Simulation summary

R-3m RbSmS2(0001) on P-3m1 Tm2O2S(0001)
functional: r2SCAN+rVV10
interface separation energy: 0.169 J/m2
closest atomic contact across the interface: 3.06 angstrom
potential step due to the interface dipole: -0.278 eV

Fm-3m Pt(111) on I41/amd YPO4(110)
functional: r2SCAN+rVV10
remark: this method failed a lab check: work of separation
interface separation energy: 0.791 J/m2